Calculated properties

r2SCAN run on monoclinic Ga2O3, Co incorporated on the Ga sublattice (CoGa), at the Ga site with 6 O neighbors (average distance 2.00 Å), spin moment 0 μB in the 0 charge state and 1 μB in the -1 charge state, with the -1 charge state in a metastable structure (remark: the spin is unsure; a lower electronic state was found; such energies were too low in their lab check) finished: vertical photoionization energy for electron emission from charge state -1 = 1.33 eV
RPBE ΔSCF on r2SCAN+rVV10 geometries run on bare Ir(111), N atom (bonded to 2 C and Ta, and to Ir of the surface; one of 3 alike) of intact adsorbed Ta(NMe2)5, coverage 0.98 per nm² (remark: not checked against measurements; partly dissociated, with a bond stretched by over 18%) finished: core-level N 1s binding-energy shift (relative to N bonded to 2 C and Ta in gaseous Ta(NMe2)5, a mean over 5 such atoms, after adding the adsorbate-free surface's work function) = 1.07 eV
rev-vdW-DF2 run on nitrogen in-diffusion at the Si/Ti-terminated C54-TiSi2(131) surface, axes a < b < c, the most weakly bound atom of an adsorbed layer of 9.5 N atoms/nm² (7 per cell), with the others left on the surface, from its most stable site up to 2.15 Å deep to that 2.15 to 4.3 Å deep (remark: not checked against measurements; the layer reconstructs the surface, and other reconstructions may be lower) finished: zero-point-exclusive overall barrier height = 1.93 eV, ZPE correction to E_a = -0.02 eV, pre-exponential factor at 300 °C = 7.2e+12 s⁻¹
LAK on r2SCAN geometries run on a-InGaO (In:Ga = 3:1), In atom (neighbours O at 2.07, 2.13, 2.15, 2.21, 2.27 and 2.43 Å; nearest metal Ga at 2.94 Å; 4.46 Å from the defect) at an O vacancy with one H 3.4 Å away (charge 0; as H on metal; the missing O was bonded to 2 In and 1 Ga; the metals nearest to the vacant site are In at 2.0 Å, In at 2.1 Å, In at 3.4 Å, In at 3.5 Å and In at 3.7 Å) (remark: not checked against measurements; a learned potential made the glass; the isotropic part lacks core polarization; this form is never the stable one in HSE06) finished: isotropic hyperfine interaction with the indium-115 nucleus = 34.4 MHz, principal value of A(¹¹⁵In) with the smallest magnitude = 32.8 MHz, intermediate-magnitude principal value of the ¹¹⁵In hyperfine tensor = 33.2 MHz, ¹¹⁵In HFCC (largest-magnitude principal component) = 37.3 MHz
r2SCAN on HSE06 geometries run on monoclinic ZrO2, C incorporated on the O sublattice neighboring Hf incorporated on the Zr sublattice (CO–HfZr), charge +3, spin 1/2, on the O site with 3 Zr at a mean 2.09 Å, about C1 symmetry, nucleus: Zr with 7 O at 2.09 to 2.23 Å, 2.92 Å from the atom with the most spin (remark: the isotropic part lacks core polarization; in a test radical the isotropic part was over 25% off the all-electron value) finished: b(⁹¹Zr) (axial hf coupling, A∥ = a + 2b) = -1.80 MHz
r2SCAN run on Sr/Mo co-substituted Pca2₁ HfO2 (Sr on 6.25% of cation sites, Mo on 6.25% of cation sites), unstressed, disorder represented by a single Hf28Sr2Mo2O64 quasirandom cell (remark: not checked against measurements) finished: mean optical dielectric constant = 4.89
r2SCAN run on amorphous In-Ga-Zn oxide (In:Ga:Zn = 1:1:2), O atom (bonded to 1 In, 1 Ga and 1 Zn; 3.48 Å from the defect) at interstitial H (charge +1; as a hydroxyl; nearest metals In at 2.7 Å, In at 2.8 Å, Zn at 2.9 Å, Zn at 2.9 Å and Ga at 3.1 Å) (remark: such values missed their lab check; a learned potential made the glass) finished: C_Q(¹⁷O) = 5.51 MHz, electric field gradient asymmetry parameter = 0.48
HSE06 on r2SCAN geometries run on a-InGaO (In:Ga = 1:2), Ga atom (bonded to 4 O; 3.20 Å from the defect) at an O vacancy holding one H (charge +1; as H on metal; the missing O was bonded to 3 Ga; nearest metals Ga at 1.9 Å, Ga at 2.3 Å, Ga at 2.7 Å, Ga at 2.9 Å and Ga at 2.9 Å) (remark: such values missed their lab check; a learned potential made the glass) finished: ⁷¹Ga QCC (C_Q) = -21.2 MHz
HSE06 ΔSCF run on orthorhombic Hf0.5Zr0.5O2(100) on amorphous SiO2, Zr atom (bonded to 6 O at 1.98 to 2.25 Å; 2.5 Å from the defect's centre; 6.5 Å into the orthorhombic Hf0.5Zr0.5O2 from the other interface) at an O vacancy (charge +2; 4.5 Å into the orthorhombic Hf0.5Zr0.5O2 from the interface) in a stack (remark: atoms' shifts narrowly missed their lab check; one small model of the interface; the alloy is an ordered stand-in; includes a wider rearrangement of the stack) finished: Zr 3d CLS vs. the same atom with the defect absent = 0.21 eV
ωB97X-D3(BJ) run on protolytic elimination of HCl from MoOCl3 + H2O2 to form MoO(OOH)Cl2 in the gas phase finished: distance between the newly bonded Mo and O atoms in the first product = 1.95 angstrom, Mayer bond order (MBO) of the newly formed Mo–O bond in the first product = 1.16, q_Mo (Hirshfeld, product 1) = 0.77 e, length of the newly formed H–Cl bond in the second product = 1.28 angstrom, Mayer bond order of the second product's new hydrogen–chlorine bond = 0.99
rev-vdW-DF2 run on adsorbed SiCl on tetragonal WSi2(112) (Si termination, 12.9 O/nm² preadsorbed), lateral cell area: 1.24 nm² (remark: this method missed its lab check on clean surfaces; the surface itself rearranges; the layer rearranges into a higher form than its reference, and a lower one may exist; an adsorbed state may be short-lived; may include a further rebuilding of the surface) finished: formation energy E_f with respect to gaseous SiH4, HCl and H2 = -0.26 eV, shift in adsorption energy vs. the clean surface (positive if weaker) = 0.86 eV
r2SCAN molecular dynamics run on initially bare Si(100), with buckled dimers (p(2×2)), then modified (added Br: 6.8 per nm²), recoil ejection of SiBr from the surface, kick along the outward normal to the group SiBr as a whole, which has 3 Si-Si bonds to the surface and whose Si lies 2.10 Å below the highest atom, 1.18 nm² cell at 0 K, one trajectory after a recoil of 16.57 eV finished: increase in potential energy at t = 9.59 fs = 0.91 eV, increase in potential energy at t = 19.66 fs = 2.68 eV, increase in potential energy at t = 30.09 fs = 4.41 eV, increase in potential energy at t = 42.84 fs = 5.60 eV, increase in potential energy at t = 54.34 fs = 6.49 eV, increase in potential energy at t = 66.46 fs = 7.48 eV